We ran HSE06 on MnNb4O12 (space group P1) and found that its calculated band gap is 3.43 eV.